monoclinic NaH₂N (P2₁/m, no. 11) by PBEsol → average distance from the Na site to its 11 nearest neighbors 2.571 Å